Sn2Ag3Sb (P4/mmm) | PET-OMat-S (machine-learned potential) | C44 4.61 GPa | ν (Hill average) 0.445 | longitudinal sound speed in the polycrystalline material 2.855 km/s | speed of sound (shear waves, polycrystal) 0.902 km/s | Debye temperature (elastic) 108.2 K
In2Rh (Fm-3m) | r²SCAN | C44 31.68 GPa | ν (Hill average) 0.366 | longitudinal sound speed in the polycrystalline material 4.132 km/s
MgFePd6 (P4/mmm) | EAM (force field) | C44 55.02 GPa | ν (Hill average) 0.386 | longitudinal sound speed in the polycrystalline material 4.590 km/s | speed of sound (shear waves, polycrystal) 1.976 km/s | Debye temperature (elastic) 269.3 K
Ta2K2Se3S (P3m1) | PET-OMat-S (machine-learned potential) | C44 38.69 GPa | ν (Hill average) 0.248 | longitudinal sound speed in the polycrystalline material 4.181 km/s | speed of sound (shear waves, polycrystal) 2.420 km/s | Debye temperature (elastic) 284.1 K
Ga6Ba5 (P-6m2), fixed Ba5Al6 cell | PET-OMat-S (machine-learned potential) | C44 10.18 GPa | ν (Hill average) 0.261 | longitudinal sound speed in the polycrystalline material 2.641 km/s | speed of sound (shear waves, polycrystal) 1.502 km/s | Debye temperature (elastic) 155.4 K
NiRh3 (R-3m) | MACE-MPA-0 (machine-learned potential) | C44 113.5 GPa | ν (Hill average) 0.288 | longitudinal sound speed in the polycrystalline material 6.155 km/s | speed of sound (shear waves, polycrystal) 3.359 km/s | Debye temperature (elastic) 468.1 K
Mn4WV (P-3m1) | MACE-MPA-0 (machine-learned potential) | C44 84.25 GPa | ν (Hill average) 0.324 | longitudinal sound speed in the polycrystalline material 5.688 km/s | speed of sound (shear waves, polycrystal) 2.902 km/s | Debye temperature (elastic) 420.9 K
InHf4C2As (P-6m2) | MACE-MPA-0 (machine-learned potential) | C44 97.36 GPa | ν (Hill average) 0.256 | longitudinal sound speed in the polycrystalline material 4.764 km/s | speed of sound (shear waves, polycrystal) 2.727 km/s | Debye temperature (elastic) 352.0 K
Sn2LaCsO6 (P4/mmm) | SevenNet-0 (machine-learned potential) | C44 74.97 GPa | ν (Hill average) 0.265 | longitudinal sound speed in the polycrystalline material 5.862 km/s | speed of sound (shear waves, polycrystal) 3.316 km/s | Debye temperature (elastic) 451.9 K
Al2Ni5Cu (I4/mmm) | PET-OMat-S (machine-learned potential) | C44 126.7 GPa | ν (Hill average) 0.298 | longitudinal sound speed in the polycrystalline material 6.209 km/s | speed of sound (shear waves, polycrystal) 3.332 km/s | Debye temperature (elastic) 492.7 K
Ga5N2PAs2 (R3m) | MACE-MPA-0 (machine-learned potential) | C44 34.77 GPa | ν (Hill average) 0.315 | Vickers hardness (empirical model) 5.316 GPa | longitudinal sound speed in the polycrystalline material 5.056 km/s | speed of sound (shear waves, polycrystal) 2.627 km/s | Debye temperature (elastic) 333.1 K
GaCdLa (P6_3/mmc) | PET-OMat-S (machine-learned potential) | C44 34.08 GPa | ν (Hill average) 0.246 | longitudinal sound speed in the polycrystalline material 3.747 km/s | speed of sound (shear waves, polycrystal) 2.175 km/s | Debye temperature (elastic) 243.3 K
Bi2NiCoZr2 (P-4m2) | MACE-MPA-0 (machine-learned potential) | C44 53.56 GPa | ν (Hill average) 0.295 | longitudinal sound speed in the polycrystalline material 4.688 km/s | speed of sound (shear waves, polycrystal) 2.526 km/s | Debye temperature (elastic) 308.0 K
ScY3La2S9 (P3m1) | SevenNet-0+D3(BJ) (machine-learned potential) | C44 42.53 GPa | ν (Hill average) 0.403 | longitudinal sound speed in the polycrystalline material 4.590 km/s | speed of sound (shear waves, polycrystal) 1.852 km/s | Debye temperature (elastic) 219.3 K
GaNiPdHf (F-43m), fixed TiPdNiGa cell | GGA-PBEsol | C44 39.11 GPa | largest single-site spin moment (m_max) 0.000 Bohr magnetons | ν (Hill average) 0.448 | longitudinal sound speed in the polycrystalline material 4.812 km/s | speed of sound (shear waves, polycrystal) 1.476 km/s | Debye temperature (elastic) 210.0 K
GaHf4C2Te (P-6m2) | PET-OMat-S (machine-learned potential) | C44 98.25 GPa | ν (Hill average) 0.228 | longitudinal sound speed in the polycrystalline material 4.727 km/s | speed of sound (shear waves, polycrystal) 2.806 km/s | Debye temperature (elastic) 359.3 K
NiPd2Sn2Co3 (P-4m2) | MACE-MPA-0 (machine-learned potential) (remark: doubtful: it relaxed to a cell whose proportions differ from the given one's by over 8%) | C44 63.00 GPa | ν (Hill average) 0.371 | longitudinal sound speed in the polycrystalline material 4.370 km/s | speed of sound (shear waves, polycrystal) 1.982 km/s | Debye temperature (elastic) 273.5 K
Y3O2 (R-3m) | GGA-PBEsol | C44 42.49 GPa | ν (Hill average) 0.282 | longitudinal sound speed in the polycrystalline material 5.487 km/s | speed of sound (shear waves, polycrystal) 3.021 km/s | Debye temperature (elastic) 387.6 K
NbMo (Pm-3m) | GGA-PBEsol | C44 66.51 GPa | ν (Hill average) 0.332 | longitudinal sound speed in the polycrystalline material 6.032 km/s | speed of sound (shear waves, polycrystal) 3.024 km/s | Debye temperature (elastic) 398.3 K; vs expt.: Nb0.5Mo0.5 (alloy, bcc, Im-3m): Debye temperature = 380 K (calorimetric)
NbAlC2 (P4/mmm) | MACE-MPA-0 (machine-learned potential) | C44 77.83 GPa | ν (Hill average) 0.310 | longitudinal sound speed in the polycrystalline material 7.988 km/s | speed of sound (shear waves, polycrystal) 4.189 km/s | Debye temperature (elastic) 627.6 K
LiCaLuF6 (P3) | PET-MAD-S 1.6 (machine-learned potential) | C44 62.67 GPa | ν (Hill average) 0.274 | longitudinal sound speed in the polycrystalline material 5.158 km/s | speed of sound (shear waves, polycrystal) 2.880 km/s | Debye temperature (elastic) 428.1 K
Pt2Ni7 (P-31m) | EAM (force field) | C44 63.81 GPa | ν (Hill average) 0.338 | longitudinal sound speed in the polycrystalline material 4.735 km/s | speed of sound (shear waves, polycrystal) 2.341 km/s | Debye temperature (elastic) 346.8 K
ordered MnAl0.5Ga0.5 (P4/mmm) | HISS (remark: doubtful) | C44 35.16 GPa | ν (Hill average) 0.255 | longitudinal sound speed in the polycrystalline material 4.946 km/s | speed of sound (shear waves, polycrystal) 2.837 km/s | Debye temperature (elastic) 370.8 K
Y3Tl (Pm-3m) | GGA-PBEsol | C44 30.98 GPa | ν (Hill average) 0.277 | longitudinal sound speed in the polycrystalline material 3.522 km/s | speed of sound (shear waves, polycrystal) 1.957 km/s | Debye temperature (elastic) 215.3 K